Calculations on SrLa2S2F4 (I4/mmm, No. 139) (+0.5% biaxial strain in the (001) plane) with PET-MAD-S 1.6 (machine-learned potential) yield a softest optical mode frequency at q = 0 (negative if unstable) of 68.28 cm^-1.
With PET-OMat-S (machine-learned potential), we obtain for Al3BP3Sb (P3m1) a softest optical mode frequency at q = 0 (negative if unstable) of 61.46 cm^-1.
With PBEsol, we obtain for cubic InP (F-43m, No. 216) (+1.8% shear strain between [001] and [110]) a softest optical mode frequency at q = 0 (negative if unstable) of 293.7 cm^-1.
With PBEsol, we obtain for ZnWO4 (P2/c) (+2.4% uniaxial strain along [001]) a softest optical mode frequency at q = 0 (negative if unstable) of 84.91 cm^-1, a mean clamped-ion dielectric constant of 5.468 and a n_avg (long-wavelength limit, mean over directions) of 2.338. As measured, unstrained ZnWO4 (P2/c) has a refractive index of 2.2.
With rVV10, we obtain for MoW3S8 (P-6m2, No. 187) a softest optical mode frequency at q = 0 (negative if unstable) of 121.4 cm^-1.
With HSE06, we obtain for KNaSn2Bi2 (P4mm, No. 99) a softest optical mode frequency at q = 0 (negative if unstable) of 37.36 cm^-1.
With rVV10, we obtain for Ti2S3Te (P3m1, No. 156) a softest optical mode frequency at q = 0 (negative if unstable) of 20.49 cm^-1.
With PET-MAD-S 1.6 (machine-learned potential), we obtain for Ba2Cd2Au4ZnHg (C222, No. 21) a softest optical mode frequency at q = 0 (negative if unstable) of 36.95 cm^-1.
With PBEsol, we obtain for LaAgPb (P63mc) a softest optical mode frequency at q = 0 (negative if unstable) of 67.27 cm^-1.
With PBEsol, we obtain for K2PbGeBr6 (R3, No. 146) a softest optical mode frequency at q = 0 (negative if unstable) of 35.54 cm^-1, a mean clamped-ion dielectric constant of 5.082 and a n_avg (long-wavelength limit, mean over directions) of 2.254.
With PBEsol, we obtain for Sc4CN (P2/m, No. 10) a softest optical mode frequency at q = 0 (negative if unstable) of 182.2 cm^-1.
With PBEsol, we obtain for NaInSnF6 (P312, No. 149) a softest optical mode frequency at q = 0 (negative if unstable) of 51.13 cm^-1, a mean clamped-ion dielectric constant of 2.551, a n_avg (long-wavelength limit, mean over directions) of 1.597 and an optical anisotropy Δn (n_e − n_o) of 0.028.
Calculations on CaMnSi2O6 (R-3, No. 148) (-1% uniaxial strain along [11-20]) with rigid-ion Morse (force field) yield a softest optical mode frequency at q = 0 (negative if unstable) of 92.70 cm^-1.
With PBEsol, we obtain for BaSrZn4 (Imm2, No. 44) a softest optical mode frequency at q = 0 (negative if unstable) of 58.94 cm^-1, a λ_e-ph of 0.565 and an electronic mean free path at T = 300 K of 4.233 nm.
Calculations on Hg2Zn3Se5 (R3m, No. 160) with PET-MAD-S 1.6 (machine-learned potential) yield a softest optical mode frequency at q = 0 (negative if unstable) of 18.37 cm^-1.
Calculations on Cd3HgSe4 (P3m1) with r2SCAN yield a softest optical mode frequency at q = 0 (negative if unstable) of 21.45 cm^-1, a directionally averaged lattice thermal conductivity κ_L at 300 K of 1.853 W m⁻¹ K⁻¹, a basal-plane (⊥ c) lattice thermal conductivity at T = 300 K of 2.088 W m⁻¹ K⁻¹, a phonon thermal conductivity along the c-axis at 300 K of 1.383 W m⁻¹ K⁻¹ and an average lattice thermal conductivity of the isotopically pure crystal at 300 K of 1.874 W m⁻¹ K⁻¹.
With PET-OMat-S+D3(BJ) (machine-learned potential), we obtain for YScIn2N4 (I4/mmm, No. 139) (at 8 GPa) a softest optical mode frequency at q = 0 (negative if unstable) of 115.3 cm^-1.
Calculations on Mg3ZnS3Te (R3m) with r2SCAN yield a softest optical mode frequency at q = 0 (negative if unstable) of 81.98 cm^-1.
Calculations on HfTiCN (Pmn2_1, No. 31) with PBEsol yield a softest optical mode frequency at q = 0 (negative if unstable) of 58.17 cm^-1, a λ_e-ph of 0.534 and an electronic mean free path at T = 300 K of 4.848 nm.
Calculations on In3GaSe3S (R3m) with rVV10 yield a softest optical mode frequency at q = 0 (negative if unstable) of 18.91 cm^-1.
With HSE06, we obtain for HgSiF6 (R-3, No. 148) a softest optical mode frequency at q = 0 (negative if unstable) of 90.24 cm^-1.
Calculations on PtSBr2 (P21/m) (+1% biaxial strain in the (100) plane) with rVV10 yield a softest optical mode frequency at q = 0 (negative if unstable) of 36.99 cm^-1.
With PBEsol, we obtain for Mo2W3C5 (Amm2, No. 38) a softest optical mode frequency at q = 0 (negative if unstable) of 167.3 cm^-1, a λ_e-ph of 0.160 and an electronic mean free path at T = 300 K of 23.35 nm.
With PBEsol, we obtain for MgSe2 (Pnnm, No. 58) (on the lattice of MgTe2) a softest optical mode frequency at q = 0 (negative if unstable) of 52.14 cm^-1.